Computed values

Crystal; Space group; Case; Theory; Remark; Calculated minimum vertical band gap [eV]
AuGaBr4; C2/m, monoclinic; -; PBE+D3(BJ); doubtful; 1.708
NbSe2Br2; C2/m, monoclinic; +3.6% equibiaxial strain in (001); GW (G0W0@PBE); -; 1.525